Simulation summary

intermetallic NaInBi (P4/nmm)
functional: r2SCAN+rVV10
ω_p,mid/ω_p,max (principal values): 1
solar absorptivity of a planar surface: 52 %
luminous transmittance in daylight (10 nm film): 38 %
LSPR quality factor −ε′/ε″ (λ = 1550 nm): 2.60
spectral reflectance at 1550 nm: 68 %
polarised reflectance contrast ΔR at 1550 nm: 66 points

MnO6TeTl2 (P-31c)
functional: r2SCAN
largest local moment: 2.50 Bohr magnetons
μ_0M: 0.00 T
min(E_non-FM) − E_FM: -5 meV per magnetic atom